[PBEsol] SiO2(101) (α-cristobalite, 4.9 single silanols/nm²), band of the symmetric Mo-Cl stretch of Cl bonded to Mo (one mode per cell) at the reacting site before the step O-MoCl4* + AlEt3 → O-MoEtCl3* + AlEt2Cl (earlier: MoCl5 binds at O-H and loses Cl as HCl), A_cell = 1.6 nm² (remark: not checked against measurements): IR intensity per cell with the field normal to the surface = 24 km/mol
[PBEsol] Si(100)-(2×1), with one H on each dimer atom, band of the skeletal bend at N bonded to two C and Mo (mixed with the skeletal bend at Mo bonded to three N and Si; Mo-N stretch of N bonded to two C and Mo; one mode per cell) at the reacting site after the step Si-H* + Mo(NtBu)2(NMe2)2 → Si-Mo(NtBu)2(NMe2)* + HNMe2, 1.2 nm² cell (remark: not checked against measurements; the product may have lower forms; less sure, as it couples to atoms that were held; rough, from few k-points): IR band intensity per simulation cell (sum over both field directions parallel to the surface) = 0.5 km/mol
[PBEsol] clean Mo(110), band of the Ti-Cl stretch of Cl bonded to Mo and Ti (one mode per cell) at the reacting site before the step TiCl2* → TiCl* + Cl* (earlier: TiCl4 dissociates at its bond to Cl, then the fragment gives Cl to the face), A_cell = 1.1 nm² (remark: not checked against measurements): IR intensity per cell with the field normal to the surface = 1.8 km/mol
[r2SCAN+rVV10] amorphous Si3N4 slab bearing 4.3 NH2 and 4.3 NH per square nanometer of surface, band of the rock of NH2 bonded to Si (the lower in wavenumber of 2 such; one mode per cell) at the reacting site after the step N-H* + Hf(NMe2)4 → N-Hf(NMe2)3* + HNMe2, A_cell = 1.2 nm² (remark: not checked against measurements; one small patch, and a learned potential made the glass; the product may have lower forms): IR intensity per cell with the field normal to the surface = 0.0 km/mol
[r2SCAN+rVV10] bare Ir(111), band of the antisymmetric deformation of CH3 bonded to N (the lower in wavenumber of 2 such; one mode per cell) at the reacting site after the step SiMe3* → SiMe2* + Me* (earlier: SiMe3(NMe2) dissociates at its bond to NMe2), 1.0 nm² cell (remark: not checked against measurements; the product may have lower forms): IR intensity per cell with the field normal to the surface = 0.0 km/mol
[r2SCAN+rVV10] amorphous InGaZnO4 with 6.9 OH per nm², band of the symmetric C-H stretch of CH2 bonded to C and N (2 modes per cell) at the reacting site before the step O-SiH2(NEt2)* + H2O → O-SiH2(OH)* + HNEt2 (earlier: SiH2(NEt2)2 binds at O-H and loses NEt2 as HNEt2), 1.2 nm² cell (remark: not checked against measurements; one small patch, and a learned potential made the glass): IR intensity per cell with the field normal to the surface = 28 km/mol
[r2SCAN+rVV10] (001) face of germanium (2×1 structure, rest of the surface covered with H), band of the bend of GeH bonded to two Ge (the higher in wavenumber of 2 such; one mode per cell) at the reacting site after the step GeH3* → GeH* + H2(g) (at the two atoms of one dimer (Ge-GeH3 and Ge-H)), A_cell = 2.6 nm² (remark: not checked against measurements; the product may have lower forms): IR intensity per cell with the field normal to the surface = 1.5 km/mol
[rev-vdW-DF2] hydroxylated m-HfO2(001) surface at a bridging OH coverage of 7.6 nm⁻², band of the Hf-O stretch of O bonded to Hf and Mo (mixed with the antisymmetric Hf-O stretch of OH bonded to two Hf; one mode per cell) at the reacting site after the step O-H* + MoO2Cl2 → O-MoO2Cl* + HCl, A_cell = 1.1 nm² (remark: not checked against measurements; the product may have lower forms; less sure, as it couples to atoms that were held): IR intensity per cell with the field normal to the surface = 2.8 km/mol